DFT results

Crystal	Case	Method	Remark	²⁷Al quadrupolar coupling constant [MHz]	Spin density integrated over the atom's Voronoi cell [electrons]
wurtzite aluminium nitride	O–O complex (ON–ON), charge -1, spin 1/2, about C1 symmetry, nucleus: Al with 1 O at 1.91 Å and 3 N at 1.93 to 1.98 Å, with the most spin	DD-PBE0 on HSE06 geometries	this charge is never the stable one	-2.66	0.187